Simulation summary

| formula | symmetry | theory | remark | formation enthalpy [eV per atom] | observed |
|---|---|---|---|---|---|
| CuAlSn intermetallic | I4mm, No. 107 | PET-OMat-S (machine-learned potential) | - | 0.08 | - |
| ordered HgS$_{0.6}$Se$_{0.4}$ | R$\bar{3}$m, No. 166 | rSCAN | doubtful: it includes the strain energy of another functional's geometry | -0.07 | - |
| W$_{4}$N$_{3}$ (tungsten nitride) | I4/mmm, No. 139 | SevenNet-0 (machine-learned potential) | - | -0.12 | - |
| GeBi$_{2}$Te$_{4}$ | R$\bar{3}$m, No. 166 | RPBE | doubtful: it includes the strain energy of another functional's geometry | 0.00 | formation enthalpy -149.8 kJ/mol (298 K, EMF) |
| Cs$_{4}$PtPdC$_{4}$ (cesium platinum palladium carbide) | P$\bar{3}$m1, No. 164 | DFT (LDA) | doubtful: it includes the strain energy of another functional's geometry | 0.00 | - |
| Gd$_{2}$Zr$_{3}$Ge$_{3}$ (gadolinium zirconium germanide) | Amm2, No. 38 | PBE+U | - | -0.73 | - |
| AgCu$_{3}$Ni$_{2}$Sn$_{2}$ intermetallic | R3m, No. 160 | PET-OMat-S (machine-learned potential) | - | 0.01 | - |
| LiNa2CuSe2 | P-6m2 | PET-OMAD-S (machine-learned potential) | - | -0.84 | - |
| Pd$_{2}$Si (palladium silicide) | Pnnm, No. 58 | DFT-r2SCAN | - | -0.41 | Pd2Si (P-62m): formation enthalpy -240 kJ/mol (298 K) |
| Hf$_{3}$SiNb$_{2}$N$_{6}$ | P$\bar{3}$m1, No. 164 | DFT-PBEsol | - | -1.27 | - |
| NaYCr$_{2}$O$_{6}$ (sodium yttrium chromium oxide) | Pmn2$_{1}$, No. 31 | PBE+U | - | -2.51 | - |
| FeCo$_{3}$Ni$_{3}$Ge (iron cobalt nickel germanide) | P4mm, No. 99 | MACE-MPA-0 (machine-learned potential) | - | -0.11 | - |
| half-Heusler ScAuSn | - | DFT-PBEsol | - | -0.77 | - |
| TmNi8P2 | No. 12 | DFT-PBE | - | -0.54 | - |
| Hf2Si2PI | P4mm | r2SCAN+SOC | doubtful: it includes the strain energy of another functional's geometry | -0.67 | - |
| AuInS$_{2}$ (gold indium sulfide) | P3m1, No. 156 | PBE+D3(BJ) | doubtful: it includes the strain energy of another functional's geometry | -0.27 | - |